When CuCo5O8 in R-3m is calculated with r²SCAN+U shifted to the HSE06 gap, the refractive index at long wavelengths is 2.55, the electronic permittivity is 6.53, the refractive index at 589 nm is 3.02, the birefringence at long wavelengths is 0.035, the birefringence at 589 nm is 0.118 and the onset of direct absorption at 1 per μm is 2.18 eV. When Nb3VS8 in R-3m is calculated with r²SCAN+rVV10, the net moment is 0.00 μB per atom. We ran r²SCAN+rVV10 on BiGaS6V2 in No. 11 and found that its nearest neighbours (Ga–S) is 2.24 Å, its nearest neighbours (V–S) is 2.29 Å and its nearest neighbours (Bi–S) is 2.60 Å. When Ba2Au6GeSi in C2/m is calculated with DFT (r2SCAN), the absorption of a small sphere in water (400 to 700 nm) is 24 μm²/μm³ and the absorption of a small sphere in water (700 to 1350 nm) is 6.3 μm²/μm³. We ran DFT (r2SCAN) on NbPdPt in No. 63 and found that its reflectance (450 nm) is 52 %, its reflectance (550 nm) is 54 %, its reflectance (633 nm) is 53 % and its reflectance (650 nm) is 53 %. When CmSi3N5 in No. 19 is calculated with DFT (r2SCAN), the electrons per atom (filled shells, Cm 6d) is 1.3, the band centre from the valence band top (filled shells, Cm 6d) is -2.40 eV, the electrons per atom (filled shells, Cm 5f) is 7.1, the band centre from the valence band top (filled shells, Cm 5f) is -1.80 eV, the electrons per atom (filled shells, Si 3p) is 1.1 and the band centre from the valence band top (filled shells, Si 3p) is -4.94 eV. When Ca2ZnAl6 in C2/m is calculated with DFT (r2SCAN), the field gradient Vzz (Ca) is 0.59 ×10²¹ V/m², the field gradient's asymmetry (Ca) is 0.18, the quadrupole coupling size (Ca) is 0.585 MHz, the highest NQR line (Ca) is 0.125 MHz, the field gradient Vzz (Zn) is -0.43 ×10²¹ V/m² and the field gradient's asymmetry (Zn) is 0.50. When CsCuS3Sc in No. 63 is calculated with DFT (r2SCAN), the quadrupole coupling size (Cu) is 23.0 MHz, the highest NQR line (Cu) is 12.0 MHz, the field gradient Vzz (Sc) is 1.79 ×10²¹ V/m², the field gradient's asymmetry (Sc) is 0.39, the quadrupole coupling size (Sc) is 9.52 MHz and the highest NQR line (Sc) is 2.01 MHz. When Ir2TaW in No. 47 is calculated with DFT (r2SCAN), the resistivity times mean free path along worst axis is 7.93 ×10⁻¹⁶ Ω m². When Ge2Pd3Sr2 in No. 12 is calculated with DFT (r2SCAN), the interband ε2 (3 eV) is 10 and the interband ε2 (5 eV) is 4.4. We ran hybrid DFT (HSE06) on Mn2Se6Ti in No. 12 and found that its calculated least direct gap is 0.28 eV. When AuCoSc2 in No. 123 is calculated with DFT (r2SCAN), the mean Bader basin volume (Sc) is 11.0 Å³, the mean Bader basin volume (Co) is 21.4 Å³ and the mean Bader basin volume (Au) is 27.9 Å³.